First-principles data

formula; space group; method; result
Cd2Zn3S3Te2; R3m; B3LYP; calculated smallest direct gap 1.538 eV
CoMo₄Ta; Cmmm, #65; rMS-RPBEl; net moment 0.35 μB per atom